Computed values

With r2SCAN0, we obtain for Cu2HgSnTe4 (I-42m) a calculated band gap of 1.1 eV. Calculations on Ca2Zr3O8 (C2/m) with r2SCAN meta-GGA yield a formation energy of -3.6 eV per atom. With r2SCAN meta-GGA, we obtain for Zn₂SSe (P4̄m2) (biaxially strained by +1.6% in the (001) plane) an energy relative to the unstrained cell of 2.857 meV/atom and a mean in-plane stress, positive in tension of 1.334 GPa. With DFT (PBEsol), we obtain for BaPbLu₄O₈ (Amm2) (biaxially strained by -1.5% in the (001) plane) an energy relative to the unstrained cell of 4.570 meV/atom and a mean in-plane stress, positive in tension of -3.426 GPa.